At the r2SCAN+rVV10 level, AcO (space group P3m1) shows a magnetic moment per atom of 0.01 μ_B/atom.

According to DFT (r2SCAN), Ag₃Rh (space group Cmmm) (spin-unpolarized) has a volume per atom of 16.2 Å³/atom.